Calculated properties

Compound & Symmetry & System & Method & Remark & Result \\
\hline
FeSi$_2$ & No. 64 & iridium substitutional on silicon (site 2 of 2), on 1 of 16 sublattice sites & GGA-PBEsol & - & total spin moment per cell 1 μB; largest local magnetic moment (spin contribution) 0.475 μB \\
thortveitite (Sc$_2$Si$_2$O$_7$) & No. 12 & palladium substitutional on scandium, doped with 16.7% palladium & r2SCAN+rVV10 & - & total spin moment per cell 1 μB; largest local magnetic moment (spin contribution) 0.646 μB \\
zinc-blende MgSe & F-43m & Ti substituting for Mg, 1 in 27 & r2SCAN+D3(BJ) & - & total spin moment per cell 2 μB; largest local magnetic moment (spin contribution) 1.631 μB \\
Ca$_5$Ge$_3$O$_{11}$ & No. 2 & gallium substitutional on germanium (site 2 of 3), on 1 of 6 sublattice sites & r2SCAN+D3(BJ) & - & total spin moment per cell 1 μB; largest local magnetic moment (spin contribution) 0.539 μB \\
wollastonite-type CaGeO$_3$ & - & manganese substitutional on germanium (site 2 of 3), on 1 of 6 sublattice sites & GGA-PBEsol & - & total spin moment per cell 3 μB; largest local magnetic moment (spin contribution) 2.235 μB \\
ramsdellite TiO$_2$ & - & lanthanum substitutional on titanium, on 1 of 8 sublattice sites & r²SCAN & - & total spin moment per cell 1 μB; largest local magnetic moment (spin contribution) 0.452 μB \\
BiMgO$_3$ & No. 146 & lithium substitutional on magnesium (site 1 of 2), on 1 of 8 sublattice sites & DFT-LDA & doubtful & total spin moment per cell 0.001 μB; largest local magnetic moment (spin contribution) 0.000 μB \\
Ag6SiSO8 & I41/amd & Se substituting for Ag (5-fold site), 1 in 12 & r²SCAN & - & total spin moment per cell 1 μB; largest local magnetic moment (spin contribution) 0.255 μB \\
B20 CoSi & - & manganese substitutional on silicon, on 1 of 16 sublattice sites & vdW-DF2 & doubtful: the moment doesn't fit the electron count, so bands are partly filled on this k-mesh & total spin moment per cell 3.407 μB; largest local magnetic moment (spin contribution) 2.980 μB \\
Ga$_2$SSe$_2$ & No. 109 & germanium substitutional on gallium, on 1 of 12 sublattice sites & PBEsol+D3(BJ) & doubtful & total spin moment per cell 0.333 μB; largest local magnetic moment (spin contribution) 0.056 μB \\
β-MnO2 & P42/mnm & Cr substituting for Mn, 1 in 8 & HSE & - & total spin moment per cell 1 μB; largest local magnetic moment (spin contribution) 2.540 μB \\
tetragonal MoSrO$_4$ & - & gallium substitutional on molybdenum, on 1 of 4 sublattice sites & PBEsol+SOC & - & total spin moment per cell 2.999 μB; largest local magnetic moment (spin contribution) 0.556 μB; largest single-atom μ$_{orb}$ (magnitude) 0.005 μB \\